First-principles data

Formula & System & Functional & Remark & Oxygen-17 quadrupolar coupling C_Q [MHz] & Quadrupole asymmetry parameter η \\
\hline
amorphous InGaZnO$_4$ & O atom (bonded to 1 In and 3 Zn at 1.89 to 2.29 Å), sample 3, generated by quenching, no defect introduced & DFT (r2SCAN) & such values missed their lab check; a learned potential made the glass & 1.42 & 0.24 \\